First-principles data

crystal, space group, method, remark, electronic thermal conductivity from the Wiedemann–Franz law at 300 K [W/(m·K)], K/G, longitudinal sound velocity [km/s], S-wave velocity VS [km/s], average sound speed v_avg [km/s], Debye temperature TD [K], minimum phonon thermal conductivity [W/(m·K)]
SrPtAl2Si, I4mm, DFT-r2SCAN, "metallic, and in good metals electrons carry most of the heat", 44, 1.79, 5.13, 2.91, 3.23, 357, 0.84